DFT results

Fe at the Mn position (FeMn) in MnPdTe in R3m (1 of 8 replaced) was studied in PBEsol, where its density of states N(E) averaged over approximately EF ± 0.4 eV equals 0.370 states/eV per atom, its spin polarization around the Fermi energy equals 36.35 %, its net spin magnetisation per cell equals 1.124 μ_B and its largest atomic spin magnetic moment equals 4.185 μ_B.

Within HSE06, Na substituting for Ta in Ta2Co in I4/mcm (1 in 16) is found to have a density of states N(E) averaged over approximately EF ± 0.4 eV of 0.629 states/eV per atom.

Mn substituting for Ni in CuNiIrS4 in Imma (1 in 4) was studied in vdW-DF, where its density of states N(E) averaged over approximately EF ± 0.4 eV equals 0.513 states/eV per atom, its spin polarization around the Fermi energy equals 2.39 %, its net spin magnetisation per cell equals 2.871 μ_B and its largest atomic spin magnetic moment equals 3.143 μ_B.

Bi7SbP6Se2 in Cm was studied in r²SCAN, where its density of states N(E) averaged over approximately EF ± 0.4 eV equals 0.340 states/eV per atom and its E_mix (ref. Bi4P3Se and Sb4P3Se, both Pm) equals 1.511 meV atom⁻¹.

Zr4FeNi in I422 was studied in r²SCAN-L, where its density of states N(E) averaged over approximately EF ± 0.4 eV equals 1.128 states/eV per atom.

Within r²SCAN, a neutral Sr monovacancy (VSr) in Sr2Pd3Ge in R-3m (24-atom supercell) is found to have a density of states N(E) averaged over approximately EF ± 0.4 eV of 0.332 states/eV per atom.

Sb substituting for Au in Au in Im-3m (1 in 32) was studied in HSE06, where its density of states N(E) averaged over approximately EF ± 0.4 eV equals 0.255 states/eV per atom.

Within r²SCAN+rVV10, a neutral C monovacancy (VC) (site 2 of 3) in Si5C3 in P3m1 (32-atom supercell) is found to have a density of states N(E) averaged over approximately EF ± 0.4 eV of 0.093 states/eV per atom.

Within r²SCAN, In at the Sb position (InSb) in Sc6Sb2P in P-62m (25% In doping) is found to have a density of states N(E) averaged over approximately EF ± 0.4 eV of 1.075 states/eV per atom.

Within r²SCAN, Hf3ZrRh4Cu4Zn4 in I222 is found to have a density of states N(E) averaged over approximately EF ± 0.4 eV of 0.487 states/eV per atom and an E_mix (ref. HfRhCuZn and ZrRhCuZn, both I-4m2) of 0.173 meV atom⁻¹.

Within HSE06, ZrNiGe2 in P4/nmm is found to have a density of states N(E) averaged over approximately EF ± 0.4 eV of 0.455 states/eV per atom.

Within PBEsol, Ba3AuGa in Fmmm is found to have a density of states N(E) averaged over approximately EF ± 0.4 eV of 0.834 states/eV per atom.